Calculated properties

Crystal & Symmetry & System & Functional & Remark & Result \\
\hline
VTiHf2N4 & R-3m, rhombohedral & substitutional O on the N site (next to 3 Hf and 3 V), dopant: O, 25% & PBEsol+DMFT & - & largest paramagnetic-state d-shell local moment at long times 1.747 μ_B; largest instantaneous d-shell moment m_inst 2.319 μ_B \\
SnPbS2 & C2/m, monoclinic & neutral vacant Sn site (site 3 of 3), relative to the pure elements, supercell of 48 atoms & MACE-MPA-0 (machine-learned potential) & - & E_form 0.52 eV \\
B20 NiSi & - & substitutional Sn on the Si site, site fraction 1/16 & SG4 & - & density of electronic states g(E) within roughly 0.4 eV on either side of the Fermi level 0.371 states/eV per atom \\
Ni3ZrGe2 & P6_3/mmc, hexagonal & substitutional Hf on the Zr site, site fraction 1/6 & HSEsol & - & density of electronic states g(E) within roughly 0.4 eV on either side of the Fermi level 0.430 states/eV per atom \\
MoP2 & Cmc21 & V substituting for Mo, 1 in 12 & PET-OMat-S (machine-learned potential) & - & substitution energy E_sub -0.25 eV \\
NbTiLaO6 & C2, monoclinic & substitutional F on the O site (site 2 of 6), site fraction 1/24 & AM05 & - & total magnetization of the cell 1 μ_B; maximum site-projected spin moment 0.469 μ_B \\
AuAgCo4Zr6 & I4/mmm, tetragonal & - & MACE-MPA-0 (machine-learned potential) & - & G_H 27.11 GPa; Hill-averaged Young's modulus 75.68 GPa; highest phonon frequency at q = 0 for the cell used in the calculation 201.6 1/cm; alloy formation enthalpy from the P4/mmm parent compounds Zr3Co2Au and Zr3Co2Ag -4.163 meV atom⁻¹; Poisson's ratio ν_H in the Hill approximation 0.396; longitudinal sound speed in the polycrystalline material 4.287 km s⁻¹ \\
PrLi3Sb2 & P-3m1, trigonal & (10-10) facet, 3.9 Å thick & MGGAC & doubtful: so small a gap may close between the k-points & theoretical bandgap energy 0.02 eV \\
W2N3 & Cm, monoclinic & neutral vacant N site (site 2 of 4), 30-atom simulation cell & HSE06 & - & density of electronic states g(E) within roughly 0.4 eV on either side of the Fermi level 0.135 states/eV per atom \\
Ba3Pd2Ga2 & Immm & (100) surface, 10.9 Å film & HSE12 & - & theoretical bandgap energy 0.00 eV \\
Ag4Sn2Se5 & R-3m & (10-11) surface, 7.2 Å film & r2SCAN+D3(BJ)-ATM & - & γ_surf 0.23 J m-2 \\
CaPd3Au2 & R-3m & (0001) surface, 7.0 Å film & r2SCAN & - & E_vac − E_F 3.70 eV \\